Simulation summary

crystal; symmetry; functional; result
AuS2I; C2221, No. 20; r2SCAN+D3(BJ); lowest zone-centre optic mode frequency (negative when imaginary) 27.93 cm⁻¹
InAl2N3; P3m1, No. 156; SOGGA11; cell volume per atom 12.0 A^3/atom